Simulation summary

DFT (PBEsol) predicts that Ga$_3$P$_2$As (Cc) has an energy relative to the Cm order of -2.606 meV/atom.

PBE0 gives ordered Sc$_{0.5}$Al$_{0.25}$Ga$_{0.25}$N (P$\bar{1}$) (P$\bar{1}$ ordering, 60% unlike pairs) (remark: doubtful: it includes the strain energy of another functional's geometry) an energy relative to the Cm order of -0.434 meV/atom.

MACE-MPA-0 (machine-learned potential) gives GaAl$_2$P$_3$ (Cmc2$_1$) (Cmc21 ordering, 44% unlike pairs) an energy relative to the Cm order of 0.475 meV/atom.

PBEsol+D3(BJ) gives ordered In$_{0.5}$Ga$_{0.25}$Al$_{0.25}$N (P1) (P1 ordering, 67% unlike pairs) (remark: doubtful: it includes the strain energy of another functional's geometry) an energy relative to the Cm order of -0.035 meV/atom.